Simulation summary

PBE+D3(BJ) run on rhombohedral Sb₂SeTe₂ (R3m), -0.5% uniaxial deformation along [1-100] finished: elastic strain energy = 0.140 meV atom⁻¹, σ (uniaxial, tension positive) = -0.249 GPa